Co₂P(210) surface (Fm-3m), NSP calculation; DFT-r2SCAN; surface energy per unit area 2.52 J/m^2